compound	space group	system	method	remark	mean Fermi velocity [×10⁵ m/s]
orthorhombic Sr10Al4Si6O	Immm	r2SCAN structure, axes a < b < c	HSE	-	4.77
tetragonal SrNiSi3	I4mm	r2SCAN structure	HSE	-	8.40
PdIn	Pm-3m	r2SCAN structure	r²SCAN	-	11.8
CoGa3	P42/mnm	r2SCAN structure	r²SCAN	-	4.44
YCd3	Cmcm	r2SCAN structure, axes c < a < b	GGA-PBEsol	-	6.44
hexagonal ZrOsGe	P-62m	r2SCAN structure	LAK	-	5.35
V-phase Sc2AlSi2	-	r2SCAN structure	LAK	-	5.21
tetragonal TiPt8	I4/mmm	r2SCAN structure	r²SCAN	-	5.46
L10 NbIr	-	r2SCAN structure	LAK	the lattice has imaginary phonons at 295 K in one or more functionals	7.49
tetragonal CaNiGeH	P4/nmm	r2SCAN structure	LAK	-	5.85
orthorhombic HfAs2	Pnma	r2SCAN structure, axes b < a < c	GGA-PBEsol	-	4.98
trigonal Cu3P	P-3m1	r2SCAN structure	HSE	the lattice has imaginary phonons at 295 K in one or more functionals	7.94
monoclinic Mo2SbS2	P2_1/m	r2SCAN structure, axes b < a < c	HSE	-	4.89
Au3In2	P-3m1	r2SCAN structure	r²SCAN	the lattice has imaginary phonons at 295 K in one or more functionals	12.3
cubic LiAg2Al	Fm-3m	r2SCAN structure	r²SCAN	-	13.1
gamma-TiAl	P4/mmm	r2SCAN structure	r²SCAN	-	4.65